Computed values

formula	space group	system	functional	computed band gap [eV]
ordered AlP0.5As0.5	R3m	(11-20) face, 6.0 Å film	HSE06@PBE	1.01